First-principles data

Within DFT (r2SCAN), F4K2O2U [C2/m, monoclinic] is found to have an average QTAIM charge of K of 0.91 e, an average QTAIM charge of U of 3.14 e, an average QTAIM charge of O of -0.97 e and an average QTAIM charge of F of -0.75 e.
CuIrPt2 [R-3m, rhombohedral] was studied in DFT (r2SCAN), where its average QTAIM charge of Ir equals 0.08 e, its average QTAIM charge of Pt equals -0.20 e and its average QTAIM charge of Cu equals 0.33 e.
Within r2SCAN+rVV10, AgAuBi2Sr2 [P-6m2, hexagonal] is found to have an average QTAIM charge of Sr of 1.44 e, an average QTAIM charge of Ag of -0.42 e, an average QTAIM charge of Au of -0.88 e and an average QTAIM charge of Bi of -0.79 e.
CS3Sc8Se4 [R-3m, rhombohedral] was studied in DFT (r2SCAN), where its average QTAIM charge of Sc equals 1.64 e, its average QTAIM charge of C equals -2.41 e, its average QTAIM charge of Se equals -1.43 e and its average QTAIM charge of S equals -1.65 e.
Within DFT (r2SCAN), La2Pt4SnZn3 [P-4m2, tetragonal] is found to have an average QTAIM charge of La of 1.70 e, an average QTAIM charge of Pt of -1.21 e, an average QTAIM charge of Zn of 0.33 e and an average QTAIM charge of Sn of 0.47 e.
Within DFT (r2SCAN), Be2F8KSc [C2/m, monoclinic] is found to have an average QTAIM charge of K of 0.93 e, an average QTAIM charge of Be of 1.78 e, an average QTAIM charge of Sc of 2.29 e and an average QTAIM charge of F of -0.85 e.
MoSi [Cmcm, orthorhombic] was studied in DFT (r2SCAN), where its average QTAIM charge of Mo equals 0.27 e and its average QTAIM charge of Si equals -0.27 e.
Within r2SCAN+rVV10, N2PtSe2 [C2/m, monoclinic] is found to have an average QTAIM charge of Pt of 0.19 e, an average QTAIM charge of N of -0.01 e and an average QTAIM charge of Se of -0.08 e.
Within DFT (r2SCAN), AlBiCaO4 [Cmcm, orthorhombic] is found to have an average QTAIM charge of Ca of 1.62 e, an average QTAIM charge of Bi of 1.86 e, an average QTAIM charge of Al of 2.54 e and an average QTAIM charge of O of -1.50 e.
ErP2Ru2 [I4/mmm, tetragonal] was studied in DFT (r2SCAN), where its average QTAIM charge of Er equals 1.69 e, its average QTAIM charge of Ru equals -0.34 e and its average QTAIM charge of P equals -0.51 e.
Ba2CuPt6Si [R-3m, rhombohedral] was studied in DFT (r2SCAN), where its average QTAIM charge of Ba equals 1.37 e, its average QTAIM charge of Pt equals -0.70 e, its average QTAIM charge of Cu equals 0.15 e and its average QTAIM charge of Si equals 1.33 e.
Within DFT (r2SCAN), Hf3Re2Zn [P4/mmm, tetragonal] is found to have an average QTAIM charge of Hf of 1.44 e, an average QTAIM charge of Re of -1.69 e and an average QTAIM charge of Zn of -0.94 e.
AgP2Se6 [C2/c, monoclinic] was studied in r2SCAN+rVV10, where its average QTAIM charge of Ag equals 0.35 e, its average QTAIM charge of P equals 0.48 e and its average QTAIM charge of Se equals -0.22 e.
MgN2I2 [C2/m] was studied in r2SCAN+rVV10, where its average QTAIM charge of Mg equals 1.68 e, its average QTAIM charge of N equals -0.01 e and its average QTAIM charge of I equals -0.83 e.
Within DFT (r2SCAN), PtTi2Zn2 [I4/mmm, tetragonal] is found to have an average QTAIM charge of Ti of 1.23 e, an average QTAIM charge of Pt of -1.46 e and an average QTAIM charge of Zn of -0.49 e.
Cl6CsNaPu [P-31c, trigonal] was studied in r2SCAN+U, where its average QTAIM charge of Cs equals 0.91 e, its average QTAIM charge of Na equals 0.89 e, its average QTAIM charge of Pu equals 2.31 e and its average QTAIM charge of Cl equals -0.69 e.
Within DFT (r2SCAN), K3Ti(O2)2F3 [Cmcm] is found to have an average QTAIM charge of K of 0.89 e, an average QTAIM charge of Ti of 2.33 e, an average QTAIM charge of O of -0.66 e and an average QTAIM charge of F of -0.79 e.
Y2FeB [R3m] was studied in r2SCAN+rVV10, where its average QTAIM charge of Y equals 1.07 e, its average QTAIM charge of Fe equals -0.87 e and its average QTAIM charge of B equals -1.27 e.
Within DFT (r2SCAN), Ag2Sr [Imma, orthorhombic] is found to have an average QTAIM charge of Sr of 1.37 e and an average QTAIM charge of Ag of -0.68 e.
Ga2Sn3Sr2 [C2/m, monoclinic] was studied in DFT (r2SCAN), where its average QTAIM charge of Sr equals 1.35 e, its average QTAIM charge of Ga equals -0.35 e and its average QTAIM charge of Sn equals -0.66 e.
ScHfCu2Sn2 [P3m1] was studied in DFT (r2SCAN), where its average QTAIM charge of Sc equals 1.48 e, its average QTAIM charge of Hf equals 1.34 e, its average QTAIM charge of Cu equals -0.63 e and its average QTAIM charge of Sn equals -0.78 e.
Within r2SCAN+rVV10, AgSb4 [P2_1/c, monoclinic] is found to have an average QTAIM charge of Ag of -0.07 e and an average QTAIM charge of Sb of 0.02 e.
Within r2SCAN+U+rVV10, I6NaRbV [P312, trigonal] is found to have an average QTAIM charge of Rb of 0.83 e, an average QTAIM charge of Na of 0.86 e, an average QTAIM charge of V of 1.52 e and an average QTAIM charge of I of -0.53 e.
AlCrTe4 [P2/m] was studied in r2SCAN+rVV10, where its average QTAIM charge of Al equals 1.87 e, its average QTAIM charge of Cr equals 0.95 e and its average QTAIM charge of Te equals -0.70 e.
Within DFT (r2SCAN), IrSc8Sn2 [C2/m, monoclinic] is found to have an average QTAIM charge of Sc of 1.08 e, an average QTAIM charge of Ir of -3.63 e and an average QTAIM charge of Sn of -2.49 e.
Tl2ScCl5 [Cmcm] was studied in r2SCAN+rVV10, where its average QTAIM charge of Tl equals 0.76 e, its average QTAIM charge of Sc equals 2.02 e and its average QTAIM charge of Cl equals -0.71 e.
NiO8P2Ti [P2_1/m, monoclinic] was studied in r2SCAN+U, where its average QTAIM charge of Ni equals 1.45 e, its average QTAIM charge of Ti equals 2.45 e, its average QTAIM charge of P equals 3.88 e and its average QTAIM charge of O equals -1.46 e.
Within DFT (r2SCAN), Co2In3La8 [Pmn2_1, orthorhombic] is found to have an average QTAIM charge of La of 0.89 e, an average QTAIM charge of Co of -1.20 e and an average QTAIM charge of In of -1.58 e.
CoSc3 [Pnma, orthorhombic] was studied in DFT (r2SCAN), where its average QTAIM charge of Co equals -2.99 e.
F6RhTlZn [Imma, orthorhombic] was studied in DFT (r2SCAN), where its average QTAIM charge of Tl equals 0.91 e, its average QTAIM charge of Zn equals 1.54 e, its average QTAIM charge of Rh equals 1.68 e and its average QTAIM charge of F equals -0.69 e.
Within DFT (r2SCAN), AtF5Pb2Ra [P4/nmm, tetragonal] is found to have an average QTAIM charge of Ra of 1.78 e, an average QTAIM charge of Pb of 1.46 e, an average QTAIM charge of At of -0.61 e and an average QTAIM charge of F of -0.82 e.
Ge2InNd2 [P4/mbm, tetragonal] was studied in DFT (r2SCAN), where its average QTAIM charge of Nd equals 1.40 e, its average QTAIM charge of In equals -0.37 e and its average QTAIM charge of Ge equals -1.21 e.